Computed values

Within PET-MAD-S 1.6 (machine-learned potential), monoclinic InLaLi$_2$Te$_4$ [P2/m] is found to have a formation energy of -1.12 eV/atom.
cubic TlLi$_3$ [Fm$\bar{3}$m] ((111) in-plane biaxial strain of -0.5%) was studied in PBEsol (remark: without LO-TO splitting), where its highest zone-center phonon frequency equals 354 cm-1.
Within PET-OMat-S (machine-learned potential), cubic HgMg$_3$Te$_4$ [P$\bar{4}$3m] (at 2 GPa) is found to have a volume of 33.3 Å³/atom.
rhombohedral ReNb$_3$S$_8$ [R3m] was studied in HSE06+D3(BJ), where its calculated smallest direct gap equals 0.517 eV and its hole mass (harmonic mean over directions) equals 0.155 m_e.
orthorhombic In$_3$ZnAg$_4$La$_2$ [Amm2] (strained +2.25% in shear between [100] and [010]) was studied in r2SCAN, where its lowest optical phonon at the zone centre (negative if imaginary) equals 22.26 cm⁻¹.
monoclinic TaB$_2$F$_8$ [C2/m] was studied in HSE06+D3(BJ), where its formation energy equals -2.37 eV/atom.
Within PET-MAD-S 1.6 (machine-learned potential), hexagonal AcCsTe$_2$ [P6$_3$/mmc] is found to have a bulk modulus of 23 GPa.
triclinic In$_2$Si$_2$S$_3$O$_3$ [P1] was studied in PBEsol (remark: without LO-TO splitting), where its highest zone-center phonon frequency equals 853 cm-1.